According to r2SCAN, a sheet of TiSn3Se8 (+1.5% uniaxial strain in its plane, at right angles to a shortest lattice vector, other dimensions held) has a CBM depth below vacuum of 5.94 eV.

At the rVV10 level, a nanosheet of gold(I) fluoride (AuF) (on the lattice of TlF) shows a CBM depth below vacuum of 6.32 eV.